Calculated properties

We ran r2SCAN on LuBS₃ (#12) and found that its mean distance from the Lu site to its 8 nearest neighbours is 2.825 Å.